N2S3O (Cc) by r²SCAN+D3(BJ) -> E_f 0.05 eV/atom
orthorhombic ordered BaTeSe₁.₅S₀.₅ (Fmm2) by DFT-LDA (remark: doubtful: it includes the strain energy of another functional's geometry) -> E_f -1.07 eV/atom
orthorhombic AlCa₂Ge (Cmcm) by PET-OMAD-S (machine-learned potential) -> E_f -0.47 eV/atom
trigonal Au₂SrTe₂ (P-3m1) by PET-MAD-S 1.6 (machine-learned potential) (remark: doubtful: it includes the strain energy of another functional's geometry) -> E_f -0.76 eV/atom
orthorhombic CMoSiTi (Pmm2) by vdW-DF2 -> E_f -0.10 eV/atom
tetragonal AlGaS₄Sr (P4/nbm) by mBEEF -> E_f -1.50 eV/atom
orthorhombic GeHfO₈Si₂ (Cmm2) by HSE06 hybrid DFT (remark: doubtful: it includes the strain energy of another functional's geometry) -> E_f -2.56 eV/atom
orthorhombic Ca₂CdO₃ (Immm) by vdW-DF-cx -> E_f -2.64 eV/atom
Cu4Si (Im-3m) by AM05 -> E_f 0.39 eV/atom
ZrTiPd2Cu2Al2 (P-4m2) by HSE06 hybrid DFT (remark: doubtful: it includes the strain energy of another functional's geometry) -> E_f -0.66 eV/atom
trigonal Cu₂Ga₂MgTi (P-3m1) by BEEF-vdW -> E_f -0.27 eV/atom
ScPt2In (P4/mmm) by DFT (PBEsol) -> E_f -0.89 eV/atom